First-principles data

At the r2SCAN level, an O atom (bonded to 2 In, 1 Ga and 1 Zn; 3.06 Å from the defect) at an O vacancy holding one H (charge -1; as H on metal; the missing O was bonded to 2 In and 2 Ga; nearest metals Ga at 2.1 Å, In at 2.4 Å, Ga at 2.4 Å, In at 2.8 Å and In at 3.2 Å) in amorphous InGaZnO4 quenched at 270 K/ps (remark: not checked against measurements; a learned potential made the glass; it may ionize in a larger cell; metals trap two of the electrons, and in HSE06 such forms are almost never as stable as charge +1; includes a lasting rearrangement of the glass; without the cell's charged background, about 0.2 eV higher per unit of positive charge; with the core hole its sign may differ) shows an initial-state O 1s core-level shift (CLS) from the mean O binding energy in the defect-free film of 0.51 eV and an initial-state ΔBE(O 1s) vs. the same atom without the defect of -0.07 eV.